Calculated properties

WC gives K3O8Ta (space group I-42m) ((001) biaxial strain, ε = -0.75%) a mean electron effective mass of 1.54 electron masses.
DFT-PBEsol predicts that cubic O3SrV (space group Pm-3m) ((111) biaxial strain, ε = +0.5%) has a density of states within about 0.2 eV of the Fermi level of 0.314 states/eV per atom, a largest spin moment on one atom of 0.002 μB, an energy relative to the unstrained cell of 0.650 meV/atom and a mean in-plane stress, positive in tension of 1.974 GPa.
LDA (VWN) gives AgZn3 (space group P-6m2) (+2.4% biaxial strain in the (0001) plane) a theoretical band gap of 0.00 eV. Experiment gives unstrained Ag0.25Zn0.75 (alloy, P63/mmc) a band gap of 0 eV (a metal, no gap).
CHGNet 0.3.0+D3(BJ) (machine-learned potential) gives ordered GaSe0.75S0.25 (space group P3m1) ([11-20]–[0001] shear strain: +1.2%) an energy relative to the unstrained cell of 0.027 meV/atom and a shear stress of 0.049 GPa.
DFT-PBE gives ordered Ga0.5Al0.5As (space group P3m1) a volume of 23.8 Å³ per atom.
SevenNet-0 (machine-learned potential) predicts that layered lithium cobalt oxide (space group R-3m) (uniaxially strained by +4.5% along [0001]) has an energy relative to the unstrained cell of 5.320 meV/atom and a uniaxial stress, positive in tension of 4.834 GPa.
DFT-r2SCAN gives Ge11C (space group P3m1) (-0.8% biaxial strain in the (0001) plane) a density of states within about 0.4 eV of the Fermi level of 0.066 states/eV per atom, an energy relative to the unstrained cell of 1.741 meV/atom and a mean in-plane stress, positive in tension of -1.527 GPa.
LAK predicts that AgCu2MoTi (space group I4mm) has a formation energy of 0.25 eV per atom.
DFT-PBEsol gives ordered Ru2Ge0.5Si0.5 (space group P-6m2) (pressurized to 2 GPa) a lattice constant a of 4.193 Å, a lattice constant c of 5.232 Å, a density of 10.52 g/cm³, a mean distance to the nearest neighbour of 2.473 Å, a shortest distance from Ge to its first shell of neighbours of 2.421 Å and a longest distance from Ge to its first shell of neighbours of 2.761 Å.
PBE+U predicts that CoF5K2 (space group C2/m) has a net magnetic moment of 0.00 μB per atom.
DFT-PBEsol gives C6Ta5Ti (space group Cmmm) (+1.5% strain along the [100] axis, no transverse cell relaxation) (remark: doubtful) a density of states within about 0.4 eV of the Fermi level of 0.309 states/eV per atom.
DFT-PBEsol predicts that beta-lithium aluminide has a density of states within about 0.2 eV of the Fermi level of 0.183 states/eV per atom, a mean Fermi velocity of 5.383 10⁵ m/s, a shear modulus (Hill average) of 35.26 GPa, a Young's modulus (Hill average) of 85.60 GPa, an elastic constant C11 of 72.49 GPa and an elastic constant C12 of 38.57 GPa.
PBE+D3(BJ) predicts that As4Li4SiSn (space group Amm2) has a formation energy of -0.10 eV per atom.
DFT-PBE predicts that AgIn4Pt (space group P4/mmm) has a volume of 24.3 Å³ per atom.
DFT (LDA) gives BiSb3Se6 (space group R3m) a volume of 26.0 Å³ per atom.
PBE+D3(BJ) gives ZrTi2SnS8 (space group C2/m) (+1.5% uniaxial strain along [100]) a density of states within about 0.4 eV of the Fermi level of 0.150 states/eV per atom, an energy relative to the unstrained cell of 0.367 meV/atom and a uniaxial stress, positive in tension of 0.512 GPa.
revPBE predicts that ordered Sn0.5Si0.5O2 (space group F-43m) (remark: without LO-TO splitting) has a highest zone-center phonon frequency of 1032 cm⁻¹.
B3LYP gives Al2Ga2InN5 (space group R3m) a theoretical smallest direct gap of 3.538 eV.
DFT-HSE06 predicts that LaAlS3 (space group I-4m2) has a theoretical smallest direct gap of 1.048 eV.
DFT-PBE predicts that NbRu2Al (space group P4/mmm) (+6.75% shear strain between [110] and [001]) has a density of states within about 0.2 eV of the Fermi level of 0.327 states/eV per atom and a mean Fermi velocity of 4.271 10⁵ m/s.
DFT (LDA) gives FeMn (space group P4/mmm) (-4.5% biaxial strain in (100), no Poisson relaxation) (remark: doubtful; without LO-TO splitting) a highest zone-center phonon frequency of 261 cm⁻¹.
AM05 predicts that BiClGaIn (space group P63mc) (remark: doubtful: the gap is so narrow that the bands may be crossed or inverted) has a theoretical smallest direct gap of 0.157 eV.
DFT-PBEsol predicts that Ag9CuIn2Sn4 (space group Cm) (remark: doubtful) has a longest distance from Cu to its first shell of neighbours of 3.323 Å.
MACE-MPA-0 (machine-learned potential) gives Bi3Sb (space group Cm) a volume of 35.9 Å³ per atom.
vdW-DF-C09 gives BrF3 (space group Cmc21) (+1% biaxial strain in the (001) plane, other dimensions held) (remark: doubtful: it relaxed to a cell whose proportions differ from the given one's by over 8%) a mean electron effective mass of 1.48 electron masses.
DFT-PBE predicts that CaGa2P2 (space group P63/mmc) has a lattice constant a of 3.869 Å, a lattice constant c of 16.54 Å, a density of 3.741 g/cm³ and a mean distance to the nearest neighbour of 2.544 Å. When CaGa2P2 (P63/mmc) is measured, a = 3.824, c = 16.393 Å (hexagonal, single crystal, 200 K) and the density is 3.853 g/cm³ (hexagonal, single crystal, 200 K, X-ray density).
DFT-PBEsol predicts that cubic cesium tin bromide (space group Pm-3m) has a volume of 38.7 Å³ per atom.
DFT-PBE predicts that zinc-blende niobium nitride has a density of states within about 0.2 eV of the Fermi level of 0.695 states/eV per atom, a mean Fermi velocity of 3.718 10⁵ m/s and an energy relative to the WC type structure of 422.3 meV/atom.
MACE-MPA-0 (machine-learned potential) predicts that O9SnSr3Ti2 (space group Cmmm) ((001) biaxial strain, ε = +1.6%) has an energy relative to the unstrained cell of 6.431 meV/atom and a mean in-plane stress, positive in tension of 4.859 GPa.
DFT-PBE gives an ultrathin sheet of AsBi3Se6 (uniaxial ε = +2.4% along the shortest lattice translation) (remark: doubtful) an electron affinity of 5.28 eV.
PBE+D3(BJ) predicts that Janus SSeSn (space group P3m1) (+1% biaxial strain in (0001), no Poisson relaxation) has a mean electron effective mass of 0.32 electron masses.
DFT-PBEsol predicts that ordered Ta0.5Nb0.5C (space group P-6m2) has a density of states within about 0.2 eV of the Fermi level of 0.452 states/eV per atom and a mean Fermi velocity of 6.018 10⁵ m/s.